Simulation summary

Li2FeV(P2O7)2 [P1]
functional: r2SCAN+U
electric field gradient V_zz at Fe: 2.20 ×10²¹ V/m²
Fe-site field-gradient asymmetry parameter: 0.12
electric field gradient V_zz at V: -8.04 ×10²¹ V/m²
V-site field-gradient asymmetry parameter: 0.25
V NQCC (absolute value): 10.1 MHz
maximum vanadium nuclear quadrupole resonance (NQR) frequency: 2.15 MHz